Simulation summary

transition-state theory on r²SCAN+rVV10 run on WO3 with an amorphous structure, reaction W-O + HCl → W-Cl + H-O of one molecule with one W-O bond, typical W–O site, d = 1.69 Å, attacked W coordinated by 5 O, leaving O coordinated by 1 W (remark: not checked against measurements; a learned potential made the glass; its cells are open ones, with large voids; may be several orders of magnitude too high; the search is unsure in glasses with a metal; the attacked bond doesn't fully break; no tunnelling or back reaction) finished: lg k at 25 °C (rate constant k in s⁻¹, reactant molecule already beside the bond) = 4.9, log10 of the reaction rate per bond in s⁻¹ at 25 °C, in equilibrium with the gas at 1 bar = -3.4
r²SCAN+rVV10 run on Fe_4 cluster adsorbed on the α-cristobalite SiO2(101) surface at a coverage of 4.9 single silanols/nm², unreacted adsorbed state (remark: this method missed its lab check; may include a change of the surface itself; rests on an intact structure that is metastable against reacting with the surface) finished: relative energy of the upright or heaped isomer with respect to the flat-lying isomer = -0.57 eV
HSE06 run on monoclinic ZrO2 (P21/c), C on O's site next to Y on Zr's site, charge +2, spin 1/2, on the O site with 3 Zr at a mean 2.09 Å, about C1 symmetry, nucleus: Zr with 7 O at 2.10 to 2.23 Å, 2.93 Å from the atom with the most spin (remark: the isotropic part is numerically unsure by about 3 MHz; the isotropic part lacks core polarization) finished: ⁹¹Zr principal hyperfine coupling constant of smallest magnitude = -8.54 MHz, ⁹¹Zr hyperfine interaction tensor eigenvalue of second-largest magnitude = -8.72 MHz, largest-magnitude principal value of the ⁹¹Zr hyperfine tensor = -15.2 MHz
PBEsol on HSE06 geometries run on wurtzite GaN, pair made of an aluminum-on-gallium substitution and a manganese-on-gallium substitution, charge 0, spin 2, about Cs symmetry, nucleus: Ga with 4 N at 1.94 to 1.98 Å, 3.16 Å from the atom with the most spin (remark: the isotropic part lacks core polarization) finished: Fermi contact term for ⁶⁹Ga = 12.3 MHz, anisotropic part (A∥ − a_iso)/2 of the ⁶⁹Ga hyperfine interaction = 0.66 MHz
ωB97M-V/SMD//B3LYP-D4 with no outer waters run on aqueous conversion of [CeF4(OH)(H2O)2]⁻ (pentagonal bipyramidal, singlet) to [CeF4(OH)(H2O)]⁻ (octahedral, singlet), equation balanced using liquid H2O (remark: not checked against measurements) finished: Gibbs energy change under standard-state conditions at 25 °C = -13.0 kJ/mol
RPBE//rev-vdW-DF2 run on the reaction Al(CH3)F2* → Al(CH3)F* + F* on Al-terminated NiAl(100) (remark: this method puts whole depositions too far uphill) finished: reaction energy E_rxn, non-interacting separate adsorbates = -0.03 eV
LAK on r²SCAN geometries run on amorphous In-Ga-Zn oxide (In:Ga:Zn = 3:2:1), O atom (bonded to 1 In and 2 Ga; 3.35 Å from the defect) at an O vacancy holding one H (charge -1; as H on metal; the missing O was bonded to 1 In, 1 Ga and 1 Zn; nearest metals Zn at 1.9 Å, Ga at 1.9 Å, In at 2.2 Å, Ga at 3.2 Å and In at 3.7 Å) (remark: such values missed their lab check; a learned potential made the glass; metals trap two of the electrons, and in HSE06 such forms are almost never as stable as charge +1) finished: ¹⁷O quadrupole coupling constant (C_Q) = 4.87 MHz
rev-vdW-DF2//r²SCAN+rVV10 run on amorphous Si2N2O with 1.7 NH2, 3.4 OH and 3.4 NH per nm², etch step (*O)Si(OH)3 + H2O(g) → *OH + Si(OH)4(g) (H2O breaking the last Si-O back bond, with a neighbouring group of the surface as the proton's relay; once the site has reacted with 2 H2O), at the Si that starts bonded to O at 1.62, O at 1.62, O at 1.63 and O at 1.63 Å, whose 1.62 Å bond breaks, 1.18 nm² cell (remark: not checked against measurements; one patch of a glass that a learned potential made; one site of one small amorphous model; the surface is metastable, as it has a lower form) finished: pre-reaction adsorption energy (negative = favorable) = -0.47 eV, rxn energy (sep. reactants → sep. products, best site found) = 0.83 eV
r²SCAN run on P segregated to the coincidence interface between Cu(111) and C-terminated 3C-SiC(-1-1-1), on the most strongly compressed Cu site, 0.72 nm²/solute, 13:9 matched surface cells, rotated 13.9°, SiC strained by -1.4%/-1.4% (remark: not checked against measurements; an idealized interface, with no sites tried inside the SiC) finished: solute segregation energy, referenced to a substitutional site in bulk Cu (negative values favour segregation) = -0.86 eV
transition-state theory on PBEsol run on single copper adatom at the B-type step edge, with its triangular microfacet, on titanium (0001) (remark: the same calculation in r2SCAN+rVV10 missed its lab check on barriers; only a scale, as the barrier is under 3 kT) finished: rate constant k(250 °C) per path for hops along the step's lower edge = 8.8e+10 s⁻¹, rate constant k(400 °C) per path for hops along the step's lower edge = 1.7e+11 s⁻¹
HSE06 + one-dimensional multiphonon theory run on HfZrO4 (Pc, No. 7), pair made of a silicon-on-hafnium substitution and a missing oxygen atom, at an O site coordinated by 2 Hf and 2 Zr (mean distance 2.19 Å), magnetic moment 1 μB in charge state +1 and 0 μB in charge state 0, metastable configuration in charge state 0 (remark: one charge is never the lowest (negative U); other routes probably dominate; such values missed their lab check badly, and real capture can be far faster) finished: electron-capture cross section of the +1 charge state at room temperature, direct multiphonon process = 2.5e-15 cm², electron-capture cross section of the +1 charge state at 150 K, direct multiphonon process = 3e-15 cm², electron-capture cross section of the +1 charge state at 450 K, direct multiphonon process = 2.7e-15 cm², C_n (300 K, direct multiphonon capture, defect charge q = +1 before capture) = 2.2e-08 cm³/s, E_a of the electron capture cross section around 300 K, defect initially in charge state +1 = 0.00 eV
optB88-vdW//rev-vdW-DF2 run on CH3I bound to the Si-terminated (210) face of HfSi (unit cell with b < c < a) (remark: the same calculation in rev-vdW-DF2 missed its lab check on binding energies) finished: ΔG of adsorption at 200 °C and a pressure of 10 Pa, harmonic adsorbate model = 0.11 eV, ΔG of adsorption at 300 °C and a pressure of 10 Pa, harmonic adsorbate model = 0.33 eV, ΔG of adsorption at 400 °C and a pressure of 10 Pa, harmonic adsorbate model = 0.55 eV
r²SCAN ΔSCF on r²SCAN+rVV10 geometries run on Si(100)-(2×1) with every dimer capped by one OH and one H, the OH groups aligned on one side of the row, Si atom (in F2Si; bonded to 2 F, and to O and Si of the surface) of reacted SiF2 (turned into F2HOSi (with OH from the slab, on Si)), coverage 0.85 × 10¹⁴ cm⁻² (remark: its lab check passed, but had no case like this; the surface is metastable, as it has a lower form; other products may be lower) finished: Si 2p3/2 binding energy (referenced to the vacuum level of the adsorbate-free surface, calibrated to one measured line) = 106.76 eV, Si 2p3/2 chemical shift referenced to the substrate's own Si 2p3/2 line = 3.19 eV, initial-state contribution to the Si 2p3/2 core-level shift relative to the substrate peak = 1.45 eV, final-state component of the Si 2p3/2 CLS (referenced to the substrate line) = 1.74 eV
HSE06 on r²SCAN geometries run on amorphous In-Ga-Zn oxide (In:Ga:Zn = 1:3:2), Zn atom (bonded to 4 O; 3.50 Å from the defect) (the lower in coupling of 2 such) at an O vacancy with one H 3.8 Å away (charge -1; as H on metal; the missing O was bonded to 3 Ga; the metals nearest to the vacant site are Ga at 1.4 Å, In at 2.1 Å, Zn at 2.4 Å, Ga at 3.3 Å and Ga at 3.4 Å) (remark: such values missed their lab check; a learned potential made the glass; metals trap two of the electrons, and in HSE06 such forms are almost never as stable as charge +1) finished: C_Q(⁶⁷Zn) = 14.7 MHz
r²SCAN run on vacancy-compensated Mg-doped Pca2₁ Hf0.75Zr0.25O2, Mg on 3.12% of cation sites and vacancies on 1.56% of O sites, stress-free, Hf23Zr8MgO63 SQS supercell, one configuration finished: mean static dielectric constant at fixed strain = 22.4, low-frequency dielectric constant along [100], the long axis, at constant strain = 19.6, strain-clamped static dielectric constant ε_bb = 23.9, ε_33^S (static, polar axis c) = 23.7
ωB97M-V/SMD//B3LYP-D4 run on the aqueous cleavage of the Si-Si bond of Si(OH)F-Si on an edge of a ten-atom cage cut from silicon and capped with H, as on a (100) face (a cluster model of silicon) by OH⁻ with N(CH3)4⁺, 3 further explicit waters, etchant at 1 mol/L, its parts already together, associative path (remark: this method missed its lab check) finished: free energy of the product complex with respect to the isolated reactants at 25 °C = -124.3 kJ/mol
HSE06 run on beta-Si3N4 (P63/m), Si on N's site next to Ti on Si's site, charge +2, spin 3/2, on the N site with 3 Si at a mean 1.74 Å, about Cs symmetry, nucleus: Si with 4 N at 1.72 to 1.79 Å, 3.5 Å from the atom with the most spin, mean of 2 alike (remark: the ground state is unsure; the isotropic part lacks core polarization) finished: smallest-magnitude principal value of the ²⁹Si hyperfine tensor = -4.90 MHz, ²⁹Si A-tensor principal component of second-largest magnitude = -5.06 MHz, largest-magnitude principal value of the ²⁹Si hyperfine tensor = -6.43 MHz
rev-vdW-DF2 run on reaction CH3CH* → CH3* + CH* on Al-terminated D0₂₃-ZrAl3(110) (remark: not checked against measurements) finished: reaction energy E_rxn, non-interacting separate adsorbates = 0.22 eV
r²SCAN ΔSCF run on wurtzite AlN (P63mc), Ge on Al's site next to Hf on Al's site, charge 0, atom: Hf with 4 N at 2.00 to 2.11 Å, part of the defect (remark: such values missed their lab check, which had only other elements; the frozen core may make Hf's shifts 10 to 20% too large) finished: Hf 4f XPS chemical shift vs. Hf on the Al site (q = +1) = -0.98 eV, initial-state component of the Hf 4f XPS chemical shift, referenced to hafnium substituting for aluminum in the +1 charge state = -0.83 eV, core-hole screening contribution to the Hf 4f binding-energy shift with respect to substitutional Hf_Al with charge +1 = -0.15 eV
r²SCAN ΔSCF on r²SCAN+rVV10 geometries run on pristine Mo(110), Cl atom (in Cl2Nb; bonded to Nb, and to Mo of the surface; one of 2 alike) of reacted NbCl5 (split into Cl2Nb (on Mo) and 3 × Cl (on Mo)), coverage 0.89 × 10¹⁴ cm⁻² (remark: not checked against measurements; other products may be lower) finished: ΔE_B(Cl 2p3/2) + Φ(adsorbate-free surface), relative to the average over 5 Cl bonded to Nb in gaseous NbCl5 = -2.19 eV, initial-state part of the Cl 2p3/2 shift (relative to Cl bonded to Nb in gaseous NbCl5, a mean over 5 such atoms, after adding the adsorbate-free surface's work function) = -0.02 eV, final-state (screening) part of the Cl 2p3/2 shift (relative to Cl bonded to Nb in gaseous NbCl5, a mean over 5 such atoms, after adding the adsorbate-free surface's work function) = -2.17 eV
transition-state theory with Eckart tunneling on PW6B95-D3(BJ)//ωB97X-D3(BJ) run on gas-phase formation of TaBr2I3 and HBr from TaBr3I2 and HI by protonolysis (remark: the same calculation in ωB97M-V missed its lab check on rates) finished: log10(k_∞/cm³ molecule⁻¹ s⁻¹) at 100 °C = -16.3, log10(k_∞/cm³ molecule⁻¹ s⁻¹) at 200 °C = -15.8, log10(k_∞/cm³ molecule⁻¹ s⁻¹) at 300 °C = -15.4, log10(k_∞/cm³ molecule⁻¹ s⁻¹) at 400 °C = -15.1
r²SCAN ΔSCF on r²SCAN+rVV10 geometries run on hydroxyl-covered hexagonal La2O3(0001) bearing 10.0 OH groups per square nanometer, surface O atom (bonded to H and 2 La, and to Zr of the adsorbate; 0.1 Å above the adsorbate-free surface's top heavy atom) beside the adsorbed product of the step O-H* + Zr(NMe2)4 → O-Zr(NMe2)3* + HNMe2, coverage 0.83 × 10¹⁴ cm⁻² (remark: its lab check passed, but had no case like this; one of several forms of this termination; the surface is metastable, as it has a lower form; the substrate's O line converged slowly; the product may have lower forms; a little less sure, as it converged slowly) finished: O 1s chemical shift referenced to the substrate's own O 1s line = 2.67 eV, final-state component of the O 1s CLS (referenced to the substrate line) = 1.28 eV
harmonic transition-state theory on r²SCAN+rVV10//rev-vdW-DF2 run on decomposition of chemisorbed or physisorbed SiCl3I to surface-bound SiCl3 and I on Si/Ti-terminated Ti5Si3(0001) (remark: the same calculation in rev-vdW-DF2 missed its lab check on barriers; run without spin, with rev-vdW-DF2's change with spin added; the program warned about an electronic state; it probably has a faster way to split) finished: log10 of the forward rate constant in s⁻¹ at 200 °C = 9.4, log10 of the forward rate constant in s⁻¹ at 300 °C = 9.9, log10 of the forward rate constant in s⁻¹ at 400 °C = 10.3, log10 of the reverse reaction rate per site in s⁻¹ at unit coverages and 300 °C = -12.9, log10 of the reactive sticking coefficient at 300 °C = 0.0
r²SCAN+rVV10 run on bare Ge(100) in the p(2×2) buckled-dimer reconstruction, surface Ge atom (bonded to 3 Ge, and to Al of the adsorbate; 0.3 Å below the adsorbate-free surface's top heavy atom; one of 2 alike) beside the adsorbed product of the step AlMe2* → AlMe* + Me* (earlier: AlMe3 monomer dissociates at its bond to Me), coverage 0.78 × 10¹⁴ cm⁻² (remark: the product may have lower forms) finished: minimum bond distance r_min(Ge–Ge) = 2.51 Å, longest Ge–Ge bond length = 2.52 Å, r(Ge_surf–Al_ads) = 2.49 Å